First-principles data

At the r²SCAN level, Cl at the (10-13)[1-210] symmetric tilt grain boundary in hcp Ru (substituting for Ru 1.3 Å from the boundary plane, one solute atom per 0.67 nm²) (remark: this method missed its lab check) shows a segregation energy from a substitutional site in bulk Ru (negative if bound) of -1.41 eV.
According to RPBE, Ta at the coincidence interface of Ru(0001) with bcc Ta(110) (one solute atom per 0.76 nm², matched at 6:5 surface cells, rotated by 19.5°, Ta strained by 0.2% and -1.8%) (remark: not checked against measurements; an idealized interface, with no sites tried inside the Ta) has a segregation energy from a substitutional site in bulk Ru (negative if bound) (most stable site) of -0.15 eV.
At the r²SCAN level, W at the Ru(0001)/TiN(111) coincidence interface with N-terminated TiN (substituting for Ru 3.0 Å from the interface plane, one solute atom per 1.01 nm², matched at 16:13 surface cells, rotated by 13.9°, TiN strained by 0.3% and 0.3%) (remark: not checked against measurements; an idealized interface, with no sites tried inside the TiN) shows a segregation energy from a substitutional site in bulk Ru (negative if bound) of -0.37 eV.